Calculations on ordered Sr₀.₅Ca₀.₅O in P4/mmm with MACE-MPA-0 (machine-learned potential) yield a mixing energy relative to SrO and CaO in the Fm-3m structure of 50.60 meV atom⁻¹.